Simulation summary

| compound | symmetry | system | method | remark | result |
|---|---|---|---|---|---|
| Ga3AlP4 | P-43m | Ti on Ga's site, an ordered alloy, with the pure elements as reservoirs | HSE06 hybrid DFT | a hybrid suits this metal reservoir poorly; not checked against measurements | midgap formation energy 0.26 eV; defect charge state q (E_F at midgap) 0.00 e; ΔE_f(q = +1) with the Fermi energy at the VBM -0.40 eV; ΔE_f(q = 0) with the Fermi energy at the VBM 0.26 eV; ΔE_f(q = -1) with the Fermi energy at the VBM 1.98 eV |
| amorphous Al2O3 with 7.2 F per nm² | - | surface Al atom (bonded to 4 O and F, and to O of the adsorbate; 1.9 Å below the adsorbate-free surface's top heavy atom) beside intact adsorbed CO2, coverage 0.90 per nm² | r²SCAN on r²SCAN+rVV10 geometries | one small patch, and a learned potential made the glass; the surface is metastable, as it has a lower form | Bader charge on Al in the ground state 2.53 e; atoms-in-molecules (AIM) charge on Al with the core vacancy present and its charge counted 2.99 e |
| [Co(H3SiO4)(OH)(H2O)4]⁺ dissolved in water | - | octahedral, singlet, ligand bound by 1 O, protonated at O ×3; ligand, in any protonation state: silicate | ωB97M-V/SMD//B3LYP-D4 with no outer waters | - | HOMO energy level (E_HOMO) -10.512 eV; LUMO eigenvalue (state may have diffuse character) -0.241 eV; implicit solvation energy -381.2 kJ mol⁻¹; dipole moment in the center-of-mass frame 13.66 D |
| InP | F-43m, No. 216 | cleavage along the (111) plane, with a stepped cut in a cell of 8.35 × 8.35 Å at 60° | HSE06 on r²SCAN geometries | not checked against measurements; may depend on the slab's thickness | relaxed W_sep (two-surface total, lowest-energy r2SCAN geometry found) 1.751 J/m² |
| GaN | - | Si–vacancy defect pair (Si(Ga)–Vac(Ga)), net spin 2 μB at charge 0 and 1 μB at charge -1 | HSE06 hybrid DFT | the spin is unsure; such values missed their lab check | ΔE_rel at q = 0, initial geometry q = -1 0.52 eV; S_HR in charge state 0, from the geometry of charge state -1 12; effective phonon energy at charge 0, 0/-1 configuration coordinate 35 meV; ΔE_rel at q = -1, initial geometry q = 0 0.56 eV; S_HR in charge state -1, from the geometry of charge state 0 13; effective phonon energy at charge -1, 0/-1 configuration coordinate 38 meV |
| clean β-Si3N4(0001) slab | - | C atom (in C5MoO5; bonded to O and Mo; one of 3 alike) of reacted Mo(CO)6 (split into C5MoO5 (on N and Si) and CO (on N and Si)), coverage 0.67 per nm² | r²SCAN+rVV10 | the surface is metastable, as it has a lower form; other products may be lower | d(C–O) 1.14 angstrom; d(C–Mo) 1.97 angstrom; height relative to the topmost heavy atom of the surface before adsorption 2.1 angstrom |
| TiCl4* on Si-terminated C54-TiSi2(111) precovered by H* at 17.6 nm⁻² | - | 1.36 nm² cell | rev-vdW-DF2 | the surface itself rearranges; the layer has a lower arrangement that the search missed; the search may have missed a lower arrangement of the layer; may include a further rebuilding of the surface | largest Ti-Cl bond length inside the adsorbate 2.21 angstrom |
| a regular Ge-Ge bond near the interface of GeO2 on Ge(001) (model 2) | - | 0.0 Å into the Ge from interface 1, total charge 0, reaction: Ge-Ge + HF → Ge-F + H-Ge | HISS | one path at one site in one model; may include a change elsewhere in the stack; the products have a lower arrangement; not checked against measurements | backward barrier 1.31 eV; energy of reaction (final minus initial state) 0.78 eV |
| quartz (O2Si) | P3221, No. 154 | Hf–N defect pair (Hf(Si)–N(O)), in its lowest form at each charge | HSE06 hybrid DFT | the pair may not be bound; the supercell may bias an open shell's anisotropy; not checked against measurements | ε(+1/0) − E_VBM at ΔV/V = -1.5% (hydrostatic) 1.705 eV; ε(+1/0) − E_VBM at ΔV/V = +1.5% (hydrostatic) 1.609 eV; defect level E(+1/0) − E_v, (001) biaxial strain of -2% 1.771 eV; defect level E(+1/0) − E_v, (001) biaxial strain of +2% 1.504 eV; ε(+1/0) − E_VBM for the lowest-energy orientation under [100] uniaxial stress at -1% strain 1.725 eV; ε(+1/0) − E_VBM for the lowest-energy orientation under [100] uniaxial stress at +1% strain 1.667 eV |
| Ni | - | vacancy-assisted diffusion of substitutional In on Ni sites, path: the lowest for long-range travel | RPBE | this method missed its lab check | E_m(ΔV/V_0 = -1.5%, hydrostatic strain) 1.214 eV; E_m(ΔV/V_0 = +1.5%, hydrostatic strain) 1.146 eV; migration energy at -2% biaxial strain in the (111) plane for the most favorable orientation 1.239 eV; migration energy at +2% biaxial strain in the (111) plane for the most favorable orientation 1.129 eV; activation energy for migration in the most favorable orientation, uniaxially stressed along [100] to -1% strain 1.145 eV; activation energy for migration in the most favorable orientation, uniaxially stressed along [100] to +1% strain 1.125 eV |
| amorphous Ga-Zn oxide (Ga:Zn = 1:1) | - | Ga atom (bonded to 4 O at 1.81 to 1.87 Å) (the 3rd highest in coupling of 3 such), defect-free, quenched sample 8 | r²SCAN with semicore states | such values missed their lab check; a learned potential made the glass | C_Q (e²qQ/h) of ⁷¹Ga 10.3 MHz |
| S3SeZn4 | P-43m, No. 215 | F at the Se position (F(Se)), an ordered alloy | DD-RSH-CAM | - | nearest-neighbour F–Zn distance, charge state +1 2.02 angstrom; magnitude of the F displacement from its lattice site for defect charge +1 0.38 angstrom; nearest-neighbour F–Zn distance, charge state -1 1.92 angstrom; magnitude of the F displacement from its lattice site for defect charge -1 1.16 angstrom |
| amorphous HfOF2 | - | reaction Hf* + 4 F* + 3 HI(g) → Hf vacancy + HfFI3(g) + 3 HF(g) at a top Hf atom (originally bonded to 6 F), 1.39 nm² cell | RPBE//r²SCAN+rVV10 | r2SCAN+rVV10 missed its lab check on which materials etch; one site of one small amorphous model | overall reaction energy per removed atom 1.86 eV |
| reaction Si(CH3)3(OCH(CH2N(CH3)2)(CH3))* → Si(CH3)2(OCH(CH2N(CH3)2)(CH3))* + CH3* on Cu(111) | - | - | r²SCAN+rVV10//rev-vdW-DF2 | not checked against measurements | energy of reaction with all species adsorbed separately 0.08 eV |
| diamond cubic Si | Fd-3m | Au on Si's site next to interstitial Si, net spin 0 μB at charge +1 and 1 μB at charge 0 | HSE06 hybrid DFT | it has rearranged away from the named sites; one charge is never the lowest (negative U); one vibration describes it poorly; such values missed their lab check | S_HR in charge state +1, from the geometry of charge state 0 20; effective phonon energy at charge +1, +1/0 configuration coordinate 6 meV; effective phonon energy at charge 0, +1/0 configuration coordinate 8 meV |
| gallium and lutetium co-doped zinc blende AlN, 8.33 at.% Ga and 8.33 at.% Lu on the cation sublattice | - | stress-free, one quasi-random Al40Ga4Lu4N48 cell | DFT-LDA | not checked against measurements | E − E_wz 48.4 meV per formula unit |
| gas-phase dissociative electron attachment e⁻ + SiF3(OtBu) → SiF3⁻ + OtBu | - | - | CCSD(T)//ωB97X-D3(BJ) | not checked against measurements | thermodynamic threshold energy at 0 K 3.23 eV |
| amorphous In-Ga-Zn-O (In:Ga:Zn = 1:3:2) | - | O atom (neighbours Ga at 1.88 Å (which has 4 O), Zn at 1.99 Å (4 O), Zn at 2.08 Å (5 O), Zn at 2.20 Å (4 O); 2.79 Å from the defect) at an O vacancy (charge 0; the missing O was bonded to 2 In and 2 Zn; nearest metals Zn at 1.4 Å, In at 1.8 Å, Zn at 2.3 Å, In at 3.1 Å and Zn at 3.2 Å), 1 eV broadening, energy scale calibrated to ZnO's measured peak | LAK with a full core hole on r²SCAN geometries | such values missed their lab check; a learned potential made the glass | O K-edge absorption onset at a cross section of 0.25 Mb 532.07 eV; normalized first moment of the O K-edge XAS spectrum over 528–548 eV 538.75 eV; position of the 1st of 5 absorption peaks at the O K edge 533.6 eV; E_peak (O K-edge XAS, 2nd of 5 peaks) 537.8 eV; O K-edge absorption peak energy (3rd of 5 peaks) 541.6 eV; energy of the 4th of 5 peaks in the oxygen K-edge X-ray absorption spectrum 544.9 eV |
| amorphous SiO2 on amorphous InGaZnO4 | - | O atom (bonded to 1 H at 0.97 Å and 2 In at 2.09 to 2.17 Å; bonded to the added H; 0.9 Å into the amorphous InGaZnO4 from the interface) at a Ga vacancy with added 3 H (charge 0; 3.0 Å into the amorphous InGaZnO4 from the interface) in a stack | r²SCAN ΔSCF on HSE06 geometries | atoms' shifts narrowly missed their lab check; one small model of the interface; includes a wider rearrangement of the stack; an unsure alignment; atoms move off their sites | O 1s CLS vs. mean BE inside defect-free a-InGaZnO4 1.14 eV |
| A-La2O3 | - | Zn at the La position (Zn(La)), charge +1, spin 1, about Cs symmetry, nucleus: La with 7 O at 2.34 to 2.79 Å, 2.79 Å from the atom with the most spin, mean of 2 alike | HSE06 hybrid DFT | a lower, rearranged state exists; the isotropic part lacks core polarization | ¹³⁹La Fermi contact hyperfine coupling -5.95 MHz; anisotropic HF constant b of ¹³⁹La (defined by A∥ = a + 2b) -0.54 MHz |
| monoclinic HfO2 | P21/c | Al on Hf's site next to W on Hf's site, charge -2, spin 3/2, about C1 symmetry, nucleus: O with 2 Hf at 2.04 to 2.13 Å and 1 W at 2.16 Å, 2.16 Å from the atom with the most spin | r²SCAN on HSE06 geometries | in a test radical the isotropic part was over 25% off the all-electron value | isotropic hyperfine interaction with the oxygen-17 nucleus -0.50 MHz; ¹⁷O anisotropic hfi parameter (A∥ − a)/2 0.97 MHz |
| amorphous In-Ga-Zn-O (In:Ga:Zn = 1:2:1) | - | O atom (bonded to 1 In, 2 Ga and 1 Zn at 1.90 to 2.19 Å), defect-free, quenched sample 8 | LAK on r²SCAN geometries | such values missed their lab check; a learned potential made the glass | C_Q(¹⁷O) -1.09 MHz |
| CuCl2(001) | - | reaction Cu(CH3COO)* + Cl* + CH3COOH(g) → Cu(CH3COO)2* + HCl(g) at a top Cu atom (originally bonded to 4 Cl), 1.67 nm² cell | r²SCAN+rVV10 | not checked against measurements; a lower magnetic state may exist | reaction energy of the ligand uptake step 0.41 eV |
| Sr/Ta co-substituted Pca2₁ Hf0.5Zr0.5O2 (Sr on 3.12% of cation sites, Ta on 6.25% of cation sites) | - | stress-free, one quasi-random Zr15Hf14Ta2SrO64 cell, uniform polarization reversal with the polar and spacer layers swapping roles | HSE06 on r²SCAN+rVV10 geometries | not checked against measurements | polarization switching barrier 50.8 meV per formula unit |